Simulation summary

compound & space group & theory & magnetic moment [μB per atom] \\
\hline
Ti2Mo2Tc2Al & R-3m & DFT (r2SCAN) & 0.00 \\
NiSn3Y & I4/mmm & DFT (r2SCAN) & 0.00 \\